DFT results

According to r2SCAN, Ni2MnMgC in #123 has a states at the Fermi level of 0.31 per eV per atom. At the r2SCAN+rVV10 level, CaP15 in #2 shows a states at the Fermi level of 0.29 per eV per atom. According to r2SCAN, Ag2Pd5Sb in #139 has a states at the Fermi level of 0.42 per eV per atom. At the r2SCAN level, Ga2CoMn3V2 in #160 shows a states at the Fermi level of 0.45 per eV per atom. At the r2SCAN level, ZnAg3Mg in #15 shows a states at the Fermi level of 0.26 per eV per atom. At the r2SCAN level, OsYB2 in #62 shows a states at the Fermi level of 0.36 per eV per atom. According to r2SCAN+U, Cr6O11 in #2 has a states at the Fermi level of 0.28 per eV per atom. At the r2SCAN level, Zr2HfC2 in #71 shows a states at the Fermi level of 0.44 per eV per atom. At the r2SCAN level, Al2In3La3 in #63 shows a states at the Fermi level of 0.33 per eV per atom. According to r2SCAN, AlZn3Au4Sr2 in #115 has a states at the Fermi level of 0.40 per eV per atom. According to r2SCAN, Cr4Cu3Te8 in #44 has a states at the Fermi level of 0.22 per eV per atom. According to r2SCAN, Ga3In3Sc2 in #47 has a states at the Fermi level of 0.42 per eV per atom. According to r2SCAN, Co3Nb2B2 in #12 has a states at the Fermi level of 0.57 per eV per atom. According to r2SCAN, Sc4RhIn3 in P4/mmm has a states at the Fermi level of 0.55 per eV per atom. According to r2SCAN+rVV10, PrSbTe in #129 has a states at the Fermi level of 0.18 per eV per atom. According to r2SCAN, AlHo in #57 has a states at the Fermi level of 0.57 per eV per atom. At the r2SCAN level, ZnRuLa3 in #2 shows a states at the Fermi level of 0.74 per eV per atom. According to r2SCAN, Au3AgLa2 in #69 has a states at the Fermi level of 0.74 per eV per atom. At the r2SCAN+rVV10 level, Sc3SbTe3 in I4132 shows a states at the Fermi level of 0.059 per eV per atom. According to r2SCAN, Al16Fe3Y4 in #123 has a states at the Fermi level of 0.32 per eV per atom. At the r2SCAN level, Zn6AuPt3 in #11 shows a states at the Fermi level of 0.27 per eV per atom. At the r2SCAN level, HgNa5S3 in #15 shows a states at the Fermi level of 0.050 per eV per atom. According to r2SCAN, In5Au2Sc4 in #10 has a states at the Fermi level of 0.46 per eV per atom. According to r2SCAN, La2Cu4Ga3Si in P-4m2 has a states at the Fermi level of 0.48 per eV per atom. According to r2SCAN, Ga2ZnHf6 in #189 has a states at the Fermi level of 0.77 per eV per atom. According to r2SCAN, YMgTl in P-62m has a states at the Fermi level of 0.10 per eV per atom. According to r2SCAN, Zn12AgCu6 in #148 has a states at the Fermi level of 0.23 per eV per atom. At the r2SCAN level, NiAs-type TiAs shows a states at the Fermi level of 0.80 per eV per atom. At the r2SCAN level, Al6Ga12V in #148 shows a states at the Fermi level of 0.26 per eV per atom. According to r2SCAN, AuPd4B in #15 has a states at the Fermi level of 0.30 per eV per atom. At the r2SCAN level, Al6Co5Cr in #65 shows a states at the Fermi level of 0.22 per eV per atom. According to r2SCAN, SnGa2Au3 in #51 has a states at the Fermi level of 0.31 per eV per atom.